First-principles data

Formula & Symmetry & Theory & Bulk modulus B0 [GPa] \\
\hline
Y3CuSi3 & C2/m & r2SCAN & 96 \\